With TM, we obtain for Y4IrS3 in Cmmm a D(E) averaged from about 0.2 eV below to about 0.2 eV above E_F of 0.637 states/eV per atom.
Calculations on Y4SnSbS2 in P2/m with hybrid DFT (HSE06) yield a D(E) averaged from about 0.2 eV below to about 0.2 eV above E_F of 0.272 states/eV per atom.
With DFT (PBEsol), we obtain for Mo in Fm-3m a D(E) averaged from about 0.2 eV below to about 0.2 eV above E_F of 1.259 states/eV per atom and an average Fermi velocity of 5.514 10⁵ m/s.
With DFT (r2SCAN), we obtain for Ca2Au4Zn3Ga in P-4m2 (uniaxial strain ∥ [110]: -3%) (remark: doubtful) a D(E) averaged from about 0.2 eV below to about 0.2 eV above E_F of 0.389 states/eV per atom.
Calculations on TiTaRe3 in Fmm2 (at 5 GPa) with AM05 yield a D(E) averaged from about 0.2 eV below to about 0.2 eV above E_F of 0.613 states/eV per atom.
With DFT (r2SCAN), we obtain for Ti4MoPt3 in P4/mmm (cell parameters taken from Ti4MoCo3) a D(E) averaged from about 0.2 eV below to about 0.2 eV above E_F of 1.001 states/eV per atom.
With vdW-DF2, we obtain for TaZrAl4 in F-43m a D(E) averaged from about 0.2 eV below to about 0.2 eV above E_F of 0.469 states/eV per atom.
With DFT (r2SCAN), we obtain for CePt4In in F-43m a D(E) averaged from about 0.2 eV below to about 0.2 eV above E_F of 0.755 states/eV per atom.